Formula & System & Method & Remark & Log10 of the zero-point-corrected reverse rate per second (at 125 °C) & Log10 of the zero-point-corrected reverse rate per second (at 400 °C) \\
\hline
missing O atom near the interface of amorphous SiO₂ with amorphous InGaZnO₄ & 0.7 Å into the amorphous InGaZnO4 from interface 2, total charge +1, reaction: H in the O vacancy → the vacancy + H on a nearby anion & HSE06 + transition-state theory with a kT/h prefactor & one path at one site in one model; the products have a lower arrangement; not checked against measurements & 2.3 & 6.8 \\
Si dangling bond (three O back bonds) near the SiO₂/Si(001) interface (model 2) & 2.6 Å into the amorphous SiO2 from interface 1, total charge 0, reaction: Si• + H2 → Si-H + H & HSE06 + transition-state theory with a kT/h prefactor & one path at one site in one model; the products have a lower arrangement; this method missed its lab check & 10.2 & 11.5 \\